Computed values

When the H-transfer step from adsorbed HN(CH3)2 to the Ru(0001) surface, HN(CH3)2* → N(CH3)2* + H* is calculated with harmonic transition-state theory on optB88-vdW//rev-vdW-DF2 (remark: the same calculation in rev-vdW-DF2 missed its lab check on barriers), the log10 of the forward rate constant in s⁻¹ (200 °C) is 3.5, the log10 of the forward rate constant in s⁻¹ (300 °C) is 5.3, the log10 of the forward rate constant in s⁻¹ (400 °C) is 6.5, the log10 of the backward rate constant in s⁻¹ (300 °C, per site at unit coverages) is 3.0 and the log10 of the reaction probability per collision from the gas (300 °C) is -0.2.
When the H-transfer step from adsorbed NHN to the Mo(111) surface, NHN* → N2* + H* is calculated with harmonic transition-state theory on rev-vdW-DF2 (remark: this method missed its lab check on barriers), the log10 of the forward rate constant in s⁻¹ (200 °C) is 5.9, the log10 of the forward rate constant in s⁻¹ (300 °C) is 7.2, the log10 of the forward rate constant in s⁻¹ (400 °C) is 8.1 and the log10 of the backward rate constant in s⁻¹ (300 °C, per site at unit coverages) is 0.7.